Relaxed structures from a DFT study of interstitial H near the interface of Al2O3 on In-terminated InP(001)

They can include metastable forms and reference structures, such as a clean host or a free molecule. Learned potentials proposed many of the starting structures, and made any amorphous part.

A periodic cell (Al58H3In56O98P48, charge +1), relaxed in r2SCAN:
263
Lattice="11.8136 0 0 0 11.8136 0 0.3338 0.4991 31.6408" pbc="T T T"
In 0.517 0.131 0.035
In 8.964 3.014 0.083
In 11.518 6.272 0.134
O 7.875 10.85 0.095
In 2.743 3.284 0.194
In 6.049 0.047 0.397
In 8.911 9.218 0.855
In 2.946 9.099 0.977
P 4.526 4.752 1.512
P 10.241 4.644 1.644
P 7.404 1.775 1.683
P 7.3 7.489 1.743
P 1.517 1.696 1.805
P 1.357 7.42 1.819
P 10.634 10.77 1.822
P 4.548 10.657 2.033
In 11.702 3.147 3.101
In 5.889 3.274 3.124
In 3.142 6.171 3.142
In 8.958 0.293 3.163
In 8.812 6.073 3.214
In 5.988 9.007 3.342
In 0.066 9.135 3.276
In 2.972 0.342 3.384
H 2.505 3.548 3.665
P 1.741 4.437 4.473
P 10.345 1.756 4.746
P 7.367 4.641 4.729
P 10.353 7.587 4.66
P 7.517 10.567 4.67
P 4.564 1.764 4.758
P 4.447 7.609 4.786
P 1.547 10.568 4.785
In 6.021 0.207 6.173
In 11.843 0.253 6.192
In 8.847 3.185 6.205
In 5.955 6.135 6.231
In 8.924 9.102 6.201
In 3.076 3.148 6.309
In 3.018 9.128 6.25
In 11.626 6.361 6.433
P 1.526 1.694 7.697
P 7.441 1.687 7.708
P 10.364 4.617 7.708
P 4.502 4.675 7.734
P 1.56 7.62 7.718
P 7.446 7.626 7.678
P 4.522 10.585 7.691
P 10.401 10.566 7.68
In 3.025 0.229 9.178
In 8.93 0.218 9.181
In 5.975 3.173 9.192
In 11.889 3.166 9.201
In 3.018 6.117 9.214
In 8.902 6.159 9.191
In 5.974 9.096 9.18
In 11.857 9.113 9.197
P 7.45 4.669 10.648
P 4.508 7.598 10.649
P 1.527 10.58 10.647
P 4.483 1.716 10.653
P 10.407 1.69 10.657
P 1.51 4.68 10.662
P 10.405 7.606 10.659
P 7.453 10.56 10.651
In 5.998 0.259 12.119
In 2.998 3.202 12.116
In 8.949 3.207 12.116
In 2.98 9.054 12.084
In 8.916 9.076 12.136
In 11.866 0.219 12.179
In 5.994 6.143 12.163
In 11.863 6.139 12.184
P 4.478 10.538 13.476
P 1.506 1.776 13.598
P 7.47 1.763 13.575
P 10.406 4.638 13.65
P 4.49 4.652 13.591
P 1.526 7.637 13.636
P 7.505 7.58 13.65
P 10.357 10.546 13.627
In 3.044 0.242 14.912
In 6.001 9.168 14.977
In 8.924 0.295 15.082
In 5.951 3.173 15.086
In 3.01 6.115 15.063
In 11.773 9.024 15.139
In 11.848 3.183 15.199
In 8.958 6.072 15.191
P 4.643 1.464 16.449
P 4.619 7.583 16.441
P 1.423 10.736 16.366
P 7.289 10.764 16.47
P 7.434 4.568 16.646
P 1.571 4.696 16.597
P 10.412 1.637 16.672
P 10.498 7.444 16.749
In 2.982 9.117 17.453
In 8.826 9.118 17.553
In 3.043 2.921 17.656
In 6.326 6.429 17.967
In 0.338 0.405 18.194
In 8.844 2.98 18.184
O 1.484 7.955 18.344
In 6.035 0.34 18.466
In 0.488 6.157 18.473
O 7.292 8.111 18.598
O 1.496 2.02 18.775
O 7.766 1.395 19.143
O 4.429 3.306 19.146
H 9.61 4.071 19.286
O 2.645 10.155 19.298
O 8.594 10.247 19.359
O 4.289 0.674 19.746
O 3.333 5.974 19.656
Al 1.282 8.998 19.734
O 5.603 10.242 19.795
O 0.67 4.583 19.908
Al 7.112 9.296 19.919
Al 4.561 4.813 19.99
O 6.037 5.817 19.961
O 11.381 9.33 19.967
O 11.522 11.774 20.113
Al 1.086 2.903 20.234
Al 10.07 10.657 20.326
Al 3.945 10.839 20.317
O 11.702 6.936 20.617
Al 4.344 2.22 20.738
Al 7.924 1.408 20.956
O 11.368 2.458 20.992
O 6.212 2.163 21.118
Al 3.04 6.792 21.134
O 2.231 8.317 21.081
O 2.561 2.916 21.218
O 9.49 0.445 21.333
Al 0.4 5.483 21.394
O 7.116 8.231 21.38
Al 6.158 6.71 21.533
Al 10.925 8.329 21.484
O 4.713 4.005 21.577
O 9.533 9.543 21.605
O 8.489 3.053 21.689
Al 11.333 0.797 21.805
O 3.149 10.631 21.978
Al 10.215 3.248 22.122
Al 6.65 3.666 22.116
O 2.067 5.634 22.129
O 4.493 6.892 22.128
O 7.258 11.939 22.133
O 4.23 1.156 22.335
O 10.875 4.877 22.393
O 1.204 0.891 22.542
O 6.872 5.431 22.545
Al 3.022 4.058 22.581
O 9.819 7.377 22.618
Al 2.123 9.239 22.611
Al 8.43 8.564 22.675
O 0.302 9.053 22.659
Al 5.905 1.056 22.804
Al 8.904 11.511 23.009
Al 2.814 12.111 22.992
O 10.799 11.463 23.219
O 10.927 2.282 23.432
O 6.439 2.668 23.567
Al 10.191 6.012 23.637
O 1.564 3.709 23.754
O 2.842 8.086 23.776
Al 0.991 2.024 23.948
O 4.101 4.725 23.866
O 8.499 9.976 23.858
Al 3.773 6.544 23.964
O 7.566 7.698 24.017
Al 11.731 10.213 23.967
O 8.756 1.111 24.152
Al 7.163 6.012 24.243
O 1.748 10.323 24.224
O 8.875 5.186 24.438
O 2.743 1.209 24.538
O 6.083 0.427 24.579
O 11.67 6.349 24.58
Al 7.255 1.736 24.8
O 5.276 6.833 24.843
Al 1.131 5.09 24.857
Al 10.232 1.625 25.084
Al 2.363 8.963 25.24
Al 8.134 8.949 25.285
O 12.018 1.42 25.406
Al 4.99 4.519 25.373
O 6.726 4.748 25.412
O 2.566 5.94 25.377
O 10.956 9.553 25.401
O 6.325 9.561 25.577
O 9.405 7.584 25.748
Al 8.457 4.122 25.884
Al 11.325 7.755 25.858
Al 3.654 1.371 26.048
O 10.152 3.307 25.967
Al 5.377 8.155 26.033
Al 6.042 11.234 26.045
O 4.573 2.936 26.125
O 7.76 2.495 26.253
O 1.001 4.266 26.443
O 1.208 8.304 26.374
O 3.698 8.735 26.351
O 9.691 0.46 26.483
O 4.529 11.793 26.743
O 8.556 9.717 26.896
Al 10.232 10.511 26.869
Al 0.722 0.961 26.983
O 4.468 5.303 26.994
Al 2.588 5.07 27.126
Al 11.371 3.576 27.225
O 11.063 6.519 27.18
Al 9.299 6.633 27.224
O 6.536 7.448 27.232
O 12.035 11.159 27.222
O 2.36 1.425 27.3
O 8.615 5.038 27.427
O 6.9 12.076 27.398
Al 8.387 1.28 27.582
Al 2.572 8.066 27.731
Al 4.786 3.627 27.881
O 11.518 1.984 28.04
O 1.906 6.406 28.098
Al 5.528 6.313 28.243
Al 7.643 8.846 28.249
O 3.045 3.779 28.368
O 10.789 9.413 28.409
Al 12.064 6.12 28.533
O 4.133 7.531 28.53
Al 5.356 12.152 28.515
O 4.864 2.061 28.623
O 6.132 4.614 28.633
O 6.083 9.68 28.63
O 8.825 7.461 28.653
Al 0.394 10.346 28.75
O 8.55 2.667 28.769
O 11.639 4.42 28.809
O 1.984 9.505 28.839
Al 3.045 1.907 28.923
Al 7.86 4.248 28.885
O 9.19 12.109 29.025
O 3.661 11.935 29.33
Al 10.641 1.202 29.398
Al 5.157 8.543 29.555
Al 10.004 8.382 29.665
O 11.471 7.105 29.787
O 8.467 9.527 29.776
O 6.108 7.083 29.91
Al 3.005 10.485 29.949
O 11.785 11.697 29.878
Al 8.017 11.196 29.976
O 6.421 12.021 30.001
O 1.738 2.157 30.148
Al 0.549 3.485 30.151
O 8.114 4.834 30.588
O 10.905 2.461 30.714
O 4.16 9.364 30.703
H 4.313 2.955 30.916
O 1.259 4.731 31.188
O 10.37 8.411 31.425
O 2.099 10.82 31.413
In 6.791 6.198 31.613

A periodic cell (Al58H3In56O98P48, charge +1), relaxed in r2SCAN:
263
Lattice="11.8136 0 0 0 11.8136 0 0.3338 0.4991 31.6408" pbc="T T T"
In 0.533 0.119 0.044
In 8.89 2.963 -0.001
In 11.518 6.256 0.13
O 7.869 10.841 0.108
In 2.758 3.331 0.169
In 6.029 0.012 0.416
In 8.921 9.219 0.862
In 2.932 9.055 0.992
P 4.526 4.751 1.519
P 10.161 4.627 1.588
P 7.389 1.752 1.677
P 1.596 1.702 1.8
P 1.344 7.373 1.838
P 7.315 7.493 1.766
P 10.645 10.775 1.832
P 4.526 10.626 2.046
In 11.454 2.855 2.805
In 5.896 3.271 3.122
In 8.918 0.251 3.181
In 3.147 6.13 3.168
In 8.826 6.086 3.255
In 0.039 9.1 3.292
In 2.972 0.306 3.431
In 5.983 8.999 3.367
H 0.969 3.929 4.171
P 4.555 1.777 4.742
P 7.365 4.637 4.732
P 10.362 7.571 4.701
P 7.5 10.559 4.7
P 10.328 1.734 4.756
P 4.444 7.603 4.8
P 1.54 10.533 4.793
P 1.782 4.824 4.926
In 6.015 0.234 6.192
In 11.865 0.238 6.202
In 8.87 3.226 6.231
In 5.965 6.138 6.249
In 8.944 9.087 6.213
In 3.123 3.15 6.339
In 11.849 6.203 6.263
In 3.016 9.11 6.294
P 1.534 1.703 7.693
P 7.455 1.706 7.71
P 10.395 4.669 7.688
P 1.534 7.635 7.742
P 7.449 7.636 7.69
P 4.524 10.599 7.697
P 10.401 10.577 7.686
P 4.533 4.682 7.771
In 3.021 0.237 9.187
In 8.935 0.23 9.188
In 6.005 3.187 9.222
In 11.874 3.189 9.18
In 3.014 6.146 9.21
In 8.933 6.166 9.175
In 5.976 9.106 9.188
In 11.862 9.119 9.202
P 4.489 1.725 10.656
P 10.415 1.704 10.658
P 1.513 4.686 10.653
P 7.476 4.692 10.659
P 4.512 7.609 10.657
P 10.407 7.62 10.666
P 1.523 10.594 10.658
P 7.456 10.572 10.657
In 5.998 0.267 12.124
In 2.998 3.213 12.112
In 8.959 3.217 12.122
In 2.98 9.065 12.086
In 8.918 9.084 12.14
In 11.869 0.234 12.185
In 11.869 6.144 12.178
In 6.001 6.152 12.165
P 4.479 10.546 13.483
P 1.51 1.788 13.604
P 7.474 1.772 13.578
P 4.492 4.66 13.591
P 1.526 7.643 13.637
P 10.358 10.556 13.632
P 10.413 4.649 13.655
P 7.507 7.59 13.658
In 3.043 0.249 14.915
In 5.999 9.174 14.983
In 8.923 0.302 15.085
In 5.95 3.18 15.085
In 3.011 6.121 15.062
In 11.773 9.03 15.138
In 11.849 3.192 15.203
In 8.96 6.078 15.193
P 4.616 7.588 16.447
P 1.422 10.741 16.369
P 4.642 1.471 16.453
P 7.287 10.77 16.476
P 7.434 4.572 16.649
P 1.574 4.702 16.601
P 10.409 1.645 16.677
P 10.498 7.45 16.753
In 2.977 9.12 17.457
In 8.822 9.12 17.556
In 3.039 2.925 17.66
In 6.323 6.43 17.969
In 0.332 0.409 18.193
In 8.838 2.983 18.188
O 1.482 7.956 18.352
In 6.03 0.344 18.467
In 0.484 6.16 18.471
O 7.29 8.11 18.603
O 1.492 2.021 18.78
O 7.759 1.399 19.152
O 4.424 3.306 19.155
H 9.598 4.066 19.302
O 2.639 10.157 19.306
O 8.588 10.247 19.366
O 3.325 5.973 19.664
Al 1.277 9 19.739
O 4.287 0.674 19.756
O 5.597 10.24 19.802
O 0.662 4.584 19.911
Al 7.106 9.295 19.921
Al 4.556 4.814 19.995
O 6.03 5.819 19.966
O 11.376 9.332 19.974
O 11.513 11.776 20.115
Al 1.08 2.905 20.237
Al 10.064 10.657 20.328
Al 3.941 10.838 20.322
O 11.696 6.938 20.624
Al 4.339 2.221 20.744
Al 7.918 1.41 20.963
O 11.365 2.459 21.003
O 6.206 2.165 21.13
Al 3.031 6.793 21.139
O 2.225 8.319 21.088
O 2.554 2.916 21.223
O 9.484 0.448 21.341
Al 0.392 5.484 21.397
O 7.109 8.232 21.386
Al 6.151 6.711 21.536
Al 10.919 8.33 21.489
O 4.705 4.007 21.584
O 9.528 9.547 21.613
O 8.482 3.054 21.701
Al 11.328 0.794 21.805
O 3.143 10.633 21.986
Al 10.209 3.248 22.13
Al 6.644 3.668 22.125
O 2.058 5.634 22.136
O 4.485 6.891 22.134
O 7.253 11.944 22.145
O 4.224 1.162 22.346
O 10.868 4.878 22.398
O 1.196 0.891 22.549
Al 3.015 4.058 22.584
O 6.864 5.434 22.553
O 9.811 7.379 22.623
Al 2.116 9.241 22.617
Al 8.422 8.566 22.678
O 0.295 9.054 22.665
Al 5.899 1.061 22.813
Al 8.898 11.514 23.015
Al 2.808 12.114 22.996
O 10.793 11.467 23.227
O 10.918 2.289 23.447
O 6.434 2.672 23.58
Al 10.181 6.012 23.639
O 1.557 3.708 23.758
O 2.835 8.087 23.781
O 4.092 4.723 23.873
O 8.492 9.979 23.864
Al 0.979 2.025 23.952
Al 3.767 6.543 23.967
O 7.559 7.702 24.023
Al 11.723 10.214 23.971
O 8.748 1.11 24.167
Al 7.149 6.017 24.249
O 1.739 10.321 24.234
O 8.866 5.19 24.447
O 2.735 1.203 24.548
O 6.074 0.431 24.594
O 11.658 6.35 24.585
Al 7.247 1.738 24.814
O 5.27 6.836 24.844
Al 1.121 5.091 24.855
Al 10.223 1.626 25.094
Al 2.353 8.959 25.245
Al 8.126 8.951 25.289
O 12.01 1.423 25.414
Al 4.983 4.507 25.375
O 6.716 4.749 25.418
O 2.553 5.943 25.378
O 10.947 9.554 25.406
O 6.319 9.563 25.584
O 9.395 7.589 25.755
Al 8.447 4.125 25.888
Al 11.314 7.754 25.862
O 10.139 3.305 25.982
Al 5.369 8.157 26.033
Al 3.649 1.36 26.054
O 4.566 2.927 26.131
Al 6.04 11.235 26.058
O 7.751 2.498 26.269
O 0.991 4.265 26.442
O 1.197 8.303 26.383
O 3.689 8.73 26.358
O 9.684 0.464 26.502
O 4.526 11.787 26.758
O 8.546 9.72 26.901
Al 10.223 10.51 26.872
Al 0.721 0.954 26.984
O 4.45 5.297 26.99
Al 2.576 5.067 27.123
Al 11.368 3.569 27.227
O 11.051 6.515 27.182
Al 9.287 6.635 27.228
O 6.521 7.448 27.238
O 12.029 11.154 27.226
O 2.357 1.413 27.308
O 8.596 5.042 27.43
O 6.897 12.077 27.415
Al 8.377 1.29 27.603
Al 2.564 8.06 27.735
Al 4.767 3.622 27.885
O 11.521 1.977 28.048
O 1.896 6.4 28.101
Al 5.509 6.313 28.243
Al 7.633 8.849 28.254
O 3.026 3.773 28.37
O 10.782 9.408 28.411
Al 12.053 6.114 28.531
O 4.12 7.525 28.54
Al 5.349 12.146 28.527
O 4.852 2.056 28.631
O 6.102 4.617 28.635
O 6.07 9.68 28.635
O 8.813 7.462 28.658
Al 0.394 10.33 28.746
O 8.505 2.679 28.805
O 11.629 4.414 28.812
O 1.983 9.496 28.848
Al 3.036 1.896 28.931
Al 7.827 4.266 28.881
O 9.189 12.124 29.048
O 3.653 11.929 29.348
Al 10.666 1.174 29.405
Al 5.147 8.54 29.559
Al 9.996 8.379 29.668
O 11.464 7.101 29.786
O 8.463 9.532 29.777
O 6.099 7.084 29.916
O 11.799 11.674 29.885
Al 3 10.475 29.965
Al 8.014 11.199 29.988
O 6.414 12.015 30.015
Al 0.541 3.474 30.149
O 1.726 2.143 30.156
O 8.081 4.858 30.579
O 10.903 2.443 30.715
O 4.155 9.352 30.716
H 4.296 2.979 30.879
O 1.25 4.723 31.187
O 10.362 8.398 31.43
O 2.098 10.8 31.436
In 6.798 6.238 31.63

A periodic cell (Al58H3In56O98P48, charge +1), relaxed in r2SCAN:
263
Lattice="11.8136 0 0 0 11.8136 0 0.3338 0.4991 31.6408" pbc="T T T"
In 11.444 6.271 0.132
O 7.923 10.85 0.073
In 0.404 0.04 0.152
In 8.98 3.034 0.175
In 6.103 11.818 0.451
In 8.922 9.227 0.896
In 2.946 9.065 0.999
H 4.153 3.799 1.395
P 7.443 1.746 1.744
P 10.283 4.638 1.718
P 1.58 1.726 1.752
P 1.386 7.348 1.81
P 7.352 7.485 1.804
P 4.911 4.895 1.859
P 10.645 10.721 1.92
P 4.572 10.612 2.039
In 0.041 3.197 3.178
In 8.997 0.294 3.257
In 3.057 6.082 3.301
In 8.907 6.107 3.297
In 0.124 9.064 3.335
In 3.045 0.362 3.361
In 6.154 3.253 3.381
In 5.999 8.995 3.405
P 1.571 4.585 4.715
P 10.424 7.584 4.749
P 7.537 10.557 4.717
P 4.595 1.777 4.776
P 10.433 1.766 4.76
P 4.462 7.578 4.819
P 1.617 10.579 4.766
P 7.549 4.686 4.898
In 0.088 0.235 6.21
In 6.042 0.214 6.22
In 0.123 6.117 6.209
In 8.977 9.085 6.238
In 3.053 3.176 6.261
In 9.013 3.184 6.329
In 5.986 6.135 6.299
In 3.047 9.122 6.293
P 1.571 1.692 7.705
P 7.49 1.691 7.725
P 4.507 4.653 7.736
P 10.485 4.679 7.747
P 1.563 7.613 7.706
P 7.481 7.637 7.717
P 4.554 10.585 7.721
P 10.439 10.572 7.697
In 3.049 0.23 9.197
In 8.967 0.216 9.203
In 0.118 3.171 9.214
In 6.003 3.177 9.196
In 3.037 6.142 9.196
In 8.968 6.156 9.188
In 6.005 9.098 9.212
In 11.892 9.086 9.186
P 7.483 4.677 10.643
P 4.515 1.717 10.663
P 10.442 1.694 10.67
P 1.558 4.686 10.672
P 4.532 7.594 10.661
P 10.435 7.613 10.678
P 1.543 10.573 10.65
P 7.485 10.564 10.675
In 6.021 0.259 12.131
In 3.03 3.204 12.123
In 8.968 3.207 12.112
In 2.997 9.052 12.084
In 8.943 9.071 12.15
In 11.891 0.212 12.184
In 6.022 6.137 12.162
In 11.892 6.133 12.183
P 4.494 10.535 13.481
P 1.528 1.775 13.601
P 7.492 1.766 13.583
P 4.517 4.654 13.601
P 1.543 7.637 13.643
P 10.377 10.547 13.641
P 10.423 4.638 13.65
P 7.521 7.578 13.66
In 3.056 12.047 14.912
In 6.009 9.16 14.982
In 8.937 0.291 15.085
In 5.969 3.171 15.089
In 3.026 6.113 15.061
In 11.788 9.019 15.143
In 11.857 3.177 15.193
In 8.972 6.065 15.189
P 1.433 10.734 16.373
P 4.648 1.465 16.451
P 4.622 7.582 16.452
P 7.295 10.761 16.473
P 1.577 4.694 16.592
P 10.419 1.637 16.677
P 7.448 4.565 16.652
P 10.502 7.442 16.754
In 2.978 9.109 17.465
In 3.036 2.916 17.646
In 8.825 9.112 17.555
In 6.33 6.42 17.964
In 0.336 0.399 18.195
In 8.847 2.974 18.185
O 1.477 7.95 18.356
In 6.026 0.338 18.456
In 0.48 6.153 18.456
O 7.291 8.103 18.601
O 1.489 2.019 18.775
O 7.754 1.393 19.144
O 4.411 3.307 19.149
H 9.6 4.054 19.307
O 2.625 10.151 19.31
O 8.58 10.242 19.366
O 4.277 0.669 19.747
O 3.313 5.975 19.665
Al 1.264 8.992 19.743
O 5.584 10.233 19.794
O 0.655 4.589 19.906
Al 7.096 9.292 19.912
Al 4.543 4.816 19.988
O 6.018 5.819 19.963
O 11.362 9.331 19.976
O 11.503 11.776 20.116
Al 1.07 2.908 20.226
Al 10.054 10.658 20.325
Al 3.93 10.835 20.317
O 11.689 6.945 20.631
Al 4.325 2.22 20.729
Al 7.905 1.408 20.952
O 11.352 2.462 20.985
O 6.193 2.162 21.116
Al 3.021 6.795 21.14
O 2.212 8.319 21.096
O 2.541 2.916 21.218
O 9.472 0.449 21.338
Al 0.384 5.487 21.392
O 7.098 8.232 21.379
Al 6.138 6.711 21.531
Al 10.906 8.334 21.492
O 4.693 4.007 21.578
O 9.517 9.561 21.623
O 8.466 3.053 21.691
Al 11.309 0.801 21.803
O 3.132 10.631 21.987
Al 10.194 3.251 22.107
Al 6.626 3.666 22.112
O 2.049 5.636 22.138
O 4.475 6.893 22.137
O 7.234 11.934 22.127
O 4.209 1.163 22.329
O 10.856 4.877 22.39
O 1.179 0.888 22.54
O 6.85 5.43 22.545
Al 3.005 4.056 22.577
O 9.79 7.381 22.617
Al 2.103 9.242 22.623
Al 8.403 8.567 22.674
O 0.28 9.057 22.671
Al 5.883 1.055 22.792
Al 8.88 11.5 22.999
Al 2.795 12.12 22.976
O 10.774 11.473 23.239
O 10.903 2.276 23.416
O 6.412 2.666 23.563
Al 10.167 6.013 23.628
O 1.539 3.709 23.748
O 2.822 8.087 23.79
Al 0.966 2.026 23.94
O 4.077 4.72 23.873
O 8.464 9.977 23.863
Al 3.754 6.542 23.96
O 7.528 7.701 24.013
Al 11.708 10.217 23.976
O 8.719 1.103 24.143
Al 7.144 6.011 24.237
O 1.722 10.319 24.243
O 8.853 5.189 24.436
O 2.72 1.214 24.524
O 6.044 0.423 24.584
O 11.644 6.356 24.574
Al 7.22 1.73 24.794
Al 1.104 5.093 24.842
O 5.245 6.824 24.858
Al 10.202 1.605 25.052
Al 8.097 8.948 25.282
Al 2.337 8.959 25.255
O 11.989 1.431 25.404
Al 4.97 4.522 25.378
O 6.704 4.748 25.409
O 2.54 5.935 25.382
O 10.928 9.557 25.411
O 6.286 9.557 25.588
O 9.365 7.588 25.741
O 10.106 3.28 25.934
Al 8.423 4.112 25.872
Al 11.295 7.762 25.852
Al 3.638 1.368 26.023
Al 5.341 8.148 26.044
O 4.568 2.926 26.135
Al 6.006 11.232 26.056
O 7.717 2.486 26.249
O 0.959 4.263 26.424
O 1.179 8.303 26.387
O 3.666 8.727 26.376
O 9.669 0.459 26.473
O 4.5 11.806 26.759
O 8.516 9.715 26.897
Al 10.193 10.507 26.878
Al 0.684 0.956 26.974
O 4.448 5.298 27.006
Al 2.554 5.07 27.11
Al 11.321 3.565 27.174
O 11.031 6.543 27.169
Al 9.268 6.628 27.212
O 6.498 7.443 27.249
O 11.997 11.164 27.241
O 2.327 1.411 27.264
O 8.602 5.023 27.415
O 6.862 12.074 27.416
Al 8.356 1.268 27.563
Al 2.536 8.056 27.751
Al 4.769 3.623 27.886
O 11.52 1.996 28.072
O 1.863 6.388 28.107
Al 7.597 8.832 28.241
O 3.008 3.759 28.317
Al 5.502 6.299 28.261
O 10.745 9.428 28.422
Al 12.01 6.119 28.528
Al 5.325 12.153 28.543
O 6.133 4.6 28.632
O 8.786 7.447 28.646
O 4.097 7.511 28.555
O 6.038 9.675 28.63
O 4.824 2.074 28.688
O 8.551 2.639 28.749
O 11.5 4.431 28.738
Al 0.359 10.346 28.765
Al 3.001 1.893 28.859
Al 7.869 4.224 28.881
O 1.945 9.502 28.866
O 9.159 12.063 28.993
O 3.601 11.941 29.328
Al 10.582 1.176 29.392
Al 5.121 8.537 29.565
Al 9.959 8.379 29.658
O 11.415 7.111 29.777
O 8.41 9.499 29.772
O 6.073 7.073 29.938
O 11.773 11.712 29.899
Al 0.371 3.448 30.041
Al 2.963 10.491 29.977
Al 7.986 11.172 29.965
O 6.393 12.007 30.035
O 1.756 2.264 30.141
O 8.15 4.812 30.589
O 10.831 2.422 30.707
O 4.132 9.373 30.707
H 4.274 4.101 30.821
O 1.001 4.741 31.078
O 10.332 8.422 31.419
In 2.768 3.714 31.514
O 2.084 10.821 31.46
In 6.938 6.269 31.595
